wurtzite AlN in P6_3mc, hexagonal, Hf-Hf pair (Hf_Al–Hf_Al), charge -1, spin 1/2, about Cs symmetry, nucleus: Al with 4 N at 1.86 to 1.90 Å, 3.14 Å from the atom with the most spin, mean of 2 alike
functional: DD-PBE0 on HSE06 geometries
e²qQ/h of ²⁷Al: 1.23 MHz
atomic spin population (Voronoi partitioning): 0.003 electrons

theta-Al2O3, N-vacancy pair (N_O–Vac_Al), charge -1, spin 1/2, on the Al site with 4 O at a mean 1.77 Å and the O site with 3 Al at a mean 1.79 Å, about C1 symmetry, nucleus: Al with 3 O at 1.74 to 1.78 Å and 1 N at 1.89 Å, 1.89 Å from the atom with the most spin
functional: r2SCAN on HSE06 geometries
remark: this charge is never the stable one
e²qQ/h of ²⁷Al: 10.7 MHz
atomic spin population (Voronoi partitioning): 0.006 electrons